Simulation summary

SnSe in F-43m | MACE-MPA-0 (machine-learned potential) (remark: doubtful: it includes the strain energy of another functional's geometry) | relative total energy (Cmcm phase taken as zero): 223.0 meV atom⁻¹
ScSi2 (scandium disilicide) in I4/mmm | sX-LDA (remark: doubtful: it includes the strain energy of another functional's geometry) | relative total energy (Cmcm phase taken as zero): 272.3 meV atom⁻¹